First-principles data

## bare Ru(0001), reaction Ru(tmm)(CO)3 → Ru(tmm)(CO)2* + CO* (Ru(tmm)(CO)3 = tricarbonyl(trimethylenemethane)ruthenium) at a full inhibitor layer of iodoethane (bound by EtI → C2H4* + I* + ½ H2; 2.5 per nm²), 1.57 nm² cell
r2SCAN+rVV10 results
remark: not checked against measurements; the inhibitors move aside, over an unknown barrier
energy change of reaction from isolated reactants to adsorbed products: -1.34 eV

## reaction Rh(acac)(cod)* → Rh(cod)* + acac* on Rh(211), acac: acetylacetonate, cod: 1,5-cyclooctadiene
r2SCAN+rVV10//rev-vdW-DF2 results
remark: this method puts whole depositions too far uphill; the slab's lower magnetic state isn't used
reaction energy E_rxn, non-interacting separate adsorbates: -1.33 eV

## the reaction CHCHCHCC* → CCHCHCC* + H* on Mo/N-terminated β-Mo2N(001)
optB88-vdW//rev-vdW-DF2 results
remark: not checked against measurements
reaction energy E_rxn, non-interacting separate adsorbates: 0.34 eV

## reaction SiOCH3* → CH3O* + Si* on Si-terminated HfSi(210) (axes b < c < a)
r2SCAN+rVV10//rev-vdW-DF2 results
remark: not checked against measurements
reaction energy E_rxn, non-interacting separate adsorbates: -0.29 eV

## reaction Ti(cyclo[CCHCHCHCH])* → Ti* + cyclo[CCHCHCHCH]* on Si-terminated C54-TiSi2(111) precovered with 8.8 Si per nm², 1.36 nm² cell
rev-vdW-DF2 results
remark: this method puts whole depositions too far uphill
reaction energy E_rxn, non-interacting separate adsorbates: 1.96 eV

## C–H bond scission in adsorbed ethylcyclopentadienyl to give cyclo[C(CH₂CH₂)CHCHCHCH]* + H* on Mo(110)
optB88-vdW//rev-vdW-DF2 results
remark: not checked against measurements
reaction energy E_rxn, non-interacting separate adsorbates: -0.47 eV

## amorphous WO₃ with 4.1 OH/nm² (model of the native oxide on W), reaction [C4H10O3P]* + Ru(tmm)(CO)3 → [C4H10O3P]Ru(tmm)(CO)2* + CO (Ru(tmm)(CO)3 = tricarbonyl(trimethylenemethane)ruthenium) at a full inhibitor layer of butylphosphonic acid (bound by BuPO3H2 + OH* → PC4H10O3* + H2O; 1.4 per nm²), 1.46 nm² cell
optB88-vdW//r2SCAN+rVV10 results
remark: not checked against measurements; a structure isn't fully relaxed; its electronic state is in doubt; may be too low, as electrons probably enter the slab's coarsely sampled conduction band; one patch of a glass that a learned potential made
reaction energy to the fully separated products, referenced to the separated reactants: 1.00 eV

## amorphous Si₃N₄ surface with 4.3 NH₂ nm⁻² and 4.3 NH nm⁻², reaction Ru(tmm)(CO)3 → Ru(tmm)(CO)2* + CO (Ru(tmm)(CO)3 = tricarbonyl(trimethylenemethane)ruthenium) at a full inhibitor layer of benzotriazole (bound by benzotriazole + NH2* → C6H4N3* + NH3; 3.4 per nm²), less one molecule per cell,, 1.16 nm² cell
r2SCAN+rVV10 results
remark: not checked against measurements; its edge-sharing tetrahedra may be unusually reactive; one patch of a glass that a learned potential made; the slab has a lower form
energy change of reaction from isolated reactants to adsorbed products: 0.55 eV
reaction energy to the fully separated products, referenced to the separated reactants: 0.70 eV

## CH₂NH₂* → CH₂* + NH₂* on Ni-terminated δ-Ni₂Si(100) (lattice parameters b < a < c)
rev-vdW-DF2 results
remark: not checked against measurements
reaction energy E_rxn, non-interacting separate adsorbates: -0.22 eV

## otherwise H-covered Si(001)-(2×1) with SB steps (rebonded), reaction Ge2H6(g) → GeH3* + GeH3* (dissociative adsorption) at two neighbouring rebonded atoms at a step's foot (bare Si and bare Si), 4.73 nm² cell
rev-vdW-DF2//r2SCAN+rVV10 results
remark: not checked against measurements; other bonds change too; the product isn't quite the equation's
energy of the product relative to the separated reactants: -1.53 eV

## the reaction Al(CH3)Cl* → AlCl* + CH3* on W(110)
optB88-vdW//rev-vdW-DF2 results
remark: this method puts whole depositions too far uphill; a bond is so stretched that an adsorbate may be little more than its pieces
reaction energy E_rxn, non-interacting separate adsorbates: -0.21 eV

## CH₃NCH(O)O(ads) → CH₃NCHO(ads) + O(ads) on the Cu(111) surface
RPBE//rev-vdW-DF2 results
remark: not checked against measurements
reaction energy E_rxn, non-interacting separate adsorbates: -1.41 eV

## a-SiO₂ with 4.1 Si-CH₃ groups/nm², etch step (*O)2Si(CH3)2 + H2O(g) → (*O)Si(CH3)2(OH) + *OH (H2O breaking the Si-O back bond), at the Si that starts bonded to O at 1.64, O at 1.65, C at 1.84 and C at 1.85 Å, whose 1.64 Å bond breaks, 1.45 nm² cell
RPBE//r2SCAN+rVV10 results
remark: not checked against measurements; may include the release of crowding strain; one patch of a glass that a learned potential made; one site of one small amorphous model
E(product) − E(separated reactants): -0.38 eV

## reaction Ti(CH3CH(CH3)O)(NH)* → Ti(CH3CH(CH3)O)N* + H* on N/Ti-terminated TiN(100)
r2SCAN+rVV10//rev-vdW-DF2 results
remark: this method puts whole depositions too far uphill
reaction energy E_rxn, non-interacting separate adsorbates: 0.86 eV

## HN(CH₃)₂(ads) → N(CH₃)₂(ads) + H(ads) on the Ir(111) surface
r2SCAN+rVV10//rev-vdW-DF2 results
remark: not checked against measurements
reaction energy E_rxn, non-interacting separate adsorbates: 0.28 eV

## decomposition of adsorbed COOH to adsorbed CO and adsorbed OH on Co/Si-terminated CoSi(100)
rev-vdW-DF2 results
remark: not checked against measurements
reaction energy E_rxn, non-interacting separate adsorbates: -1.15 eV

## hydroxylated α-Al2O3(0001), with 15.3 bridging OH per nm², reaction O-H* + O-MoCl4* → (O)2MoCl3* + HCl (later ligand exchange; following O-H* + MoCl5 → O-MoCl4* + HCl; the grafted Mo is bonded to one O of the surface), 1.37 nm² cell
HSE06-D3(BJ)//r2SCAN+rVV10 results
remark: not checked against measurements; other bonds change too
E_rxn to fully separated products: 0.72 eV
E_rxn, adsorbed final state, no desorption: -0.08 eV
energy required to desorb the gaseous product: 0.80 eV

## TiI₄(ads) → TiI₃(ads) + I(ads) on Al-terminated Al₃Ti(110)
RPBE//rev-vdW-DF2 results
remark: this method puts whole depositions too far uphill
reaction energy E_rxn, non-interacting separate adsorbates: -0.22 eV

## step RuH₂* + H* → RuH* + H₂* on the Ru/Si-terminated (110) facet of RuSi in the CsCl structure
r2SCAN+rVV10//rev-vdW-DF2 results
remark: this method puts whole depositions too far uphill
reaction energy E_rxn, non-interacting separate adsorbates: 0.51 eV

## CO₂(ads) → CO(ads) + O(ads) on Al-terminated Al₃Ta(110)
r2SCAN+rVV10//rev-vdW-DF2 results
remark: not checked against measurements
reaction energy E_rxn, non-interacting separate adsorbates: -0.75 eV

## CNH(ads) → NH(ads) + C(ads) on Si-terminated NiSi₂(111)
RPBE//rev-vdW-DF2 results
remark: not checked against measurements
reaction energy E_rxn, non-interacting separate adsorbates: 0.92 eV

## amorphous HfO2 with 6.7 OH per nm², reaction O-H* + PH2(tBu) → O-PH(tBu)* + H2 (PH2(tBu) = (tert-butyl)phosphine), 1.19 nm² cell
rev-vdW-DF2//r2SCAN+rVV10 results
remark: not checked against measurements; one patch of a glass that a learned potential made
E(separated products) − E(separated reactants), with the surface annealed: -0.44 eV

## CH₂CH* → C₂H₂* + H* on the Si-terminated tetragonal WSi₂(112) surface
RPBE//rev-vdW-DF2 results
remark: not checked against measurements
reaction energy E_rxn, non-interacting separate adsorbates: 0.10 eV

## amorphous Ta2O5 with 4.7 OH per nm², reaction Ru(dmbd)(CO)3 → Ru(dmbd)(CO)2* + CO (Ru(dmbd)(CO)3 = tricarbonyl(2,3-dimethylbutadiene)ruthenium), 1.27 nm² cell
HSE06-D3(BJ)//r2SCAN+rVV10 results
remark: not checked against measurements; one patch of a glass that a learned potential made; other bonds change too; the slab has a lower form
energy change of reaction from isolated reactants to adsorbed products: -0.06 eV
reaction energy to the fully separated products, referenced to the separated reactants: 0.24 eV
energy of desorption of the volatile product: 0.29 eV